WTi$_{2}$Pt (P4/mmm); DFT (LDA); DOS near E$_{F}$ (about ±0.2 eV) 0.603 states/eV per atom; mean magnitude of the group velocity on the Fermi surface 4.045 10⁵ m/s; G$_{H}$ 90.60 GPa; Hill-averaged Young's modulus 240.4 GPa; c$_{11}$ 341.3 GPa; c$_{12}$ 172.2 GPa
Ti$_{4}$W (I4/m); TASK; DOS near E$_{F}$ (about ±0.2 eV) 1.397 states/eV per atom